Computed values

At the r2SCAN+rVV10 level, the trigonal HfS$_{2}$(0001)/hexagonal GaS(0001) interface shows an interface separation energy of 0.291 J m⁻², a d$_{min}$ (film–substrate) of 3.70 Å and an interfacial dipole shift of 0.0386 eV.

According to HSE06 hybrid DFT, BiMgZnInO6 (R3) has an n-type Fermi surface complexity factor N$_{v}$*K* from HSE06 of 1, a m$_{e}$* (HSE06, lightest direction) of 0.28 mₑ, a HSE06 conduction-band effective mass in the heavy-mass direction of 0.29 mₑ, an assured electron complexity factor (HSE06) of 1, an assured HSE06 electron DOS effective mass of 0.27 mₑ and a smallest vertical energy difference, up to 5 eV, between the electron band and the next band near the conduction band edge in HSE06 of 3.95 eV.

According to r2SCAN+rVV10, Fm-3m PbTe(100) on Fm-3m CdO(100) has an interface separation energy of 0.674 J m⁻², a d$_{min}$ (film–substrate) of 2.78 Å and an interfacial dipole shift of 0.371 eV.

At the r2SCAN+rVV10 level, the cubic CdTe(100)/tetragonal HgCdTe$_{2}$(001) [zincblende (100)] interface shows an interface separation energy of 0.678 J m⁻², a d$_{min}$ (film–substrate) of 2.82 Å and an interfacial dipole shift of 0.000555 eV.

At the r2SCAN+rVV10 level, the cubic GaSb(110)/orthorhombic SnS(100) interface shows an interface separation energy of 0.321 J m⁻², a d$_{min}$ (film–substrate) of 3.23 Å and an interfacial dipole shift of 0.285 eV.

At the r2SCAN+rVV10 with HSE06 band edges level, cubic BaSnO$_{3}$(100) contacted by cubic Ir(100), fit 2 (remark: this method failed a lab check: a barrier's change between two metals on one substrate) shows an electron barrier height of 0.403 eV and a hole barrier height of 2.18 eV.

According to r2SCAN+rVV10 with HSE06 band edges, cubic InP(110) deposited on tetragonal PtS(101) has a band offset VBM(InP) − VBM(PtS) of -0.0795 eV and a band offset CBM(InP) − CBM(PtS) of -0.264 eV.

According to r2SCAN+rVV10, the hexagonal Mg(0001)/hexagonal Ti$_{2}$AlC(0001) interface has an interface separation energy of 2.63 J m⁻², a d$_{min}$ (film–substrate) of 2.83 Å and a Φ(Mg) − Φ(Ti$_{2}$AlC) of -0.930 eV.

At the r2SCAN+rVV10 with HSE06 band edges level, monoclinic Ga$_{2}$O$_{3}$(100) contacted by orthorhombic NiB(010) (remark: this method failed a lab check: a barrier's change between two metals on one substrate) shows an electron barrier height of 0.581 eV and a hole barrier height of 3.59 eV.

At the r2SCAN+rVV10 with HSE06 band edges level, tetragonal MgSb$_{2}$O$_{6}$(001) contacted by tetragonal Pd$_{4}$Se(001) (remark: this method failed a lab check: a barrier's change between two metals on one substrate) shows an electron barrier height of 1.20 eV and a hole barrier height of 2.07 eV.

According to G₀W₀@r2SCAN (with r2SCAN's spin-orbit coupling added), corundum-type gallium oxide has a calculated G0W0+SOC direct band gap of 5.49 eV and a calculated difference between the direct and fundamental band gaps (G0W0+SOC) of 0.27 eV.

At the r2SCAN+rVV10 level, Pnma Li3PO4(100) on I41/amd HfSiO4(110) shows an interface separation energy of 0.464 J m⁻², a d$_{min}$ (film–substrate) of 2.00 Å and an interfacial dipole shift of 0.485 eV.

At the r2SCAN+rVV10 with HSE06 band edges level, cubic LiF(100) deposited on cubic Sc$_{2}$O$_{3}$(110) shows a band offset VBM(LiF) − VBM(Sc$_{2}$O$_{3}$) of -2.97 eV and a band offset CBM(LiF) − CBM(Sc$_{2}$O$_{3}$) of 3.19 eV.

According to r2SCAN+rVV10 with HSE06 band edges, tetragonal CuInSe$_{2}$(101) deposited on rhombohedral RbNdO$_{2}$(10$\bar{1}$4) (remark: 4f levels left out) has a band offset VBM(CuInSe$_{2}$) − VBM(RbNdO$_{2}$) of 0.752 eV and a band offset CBM(CuInSe$_{2}$) − CBM(RbNdO$_{2}$) of -3.30 eV.

According to r2SCAN+rVV10 with HSE06 band edges, tetragonal CdZnTe$_{2}$(001) [zincblende (100)] contacted by hexagonal Ti(0001), fit 4 (remark: this method failed a lab check: a barrier's change between two metals on one substrate) has an electron barrier height of 0.694 eV and a hole barrier height of 0.835 eV.

At the r2SCAN+rVV10 level, P63/mmc Co(10-10) on Pnma MoO3(100) shows a d$_{min}$ (film–substrate) of 1.80 Å and an interfacial dipole shift of -1.76 eV.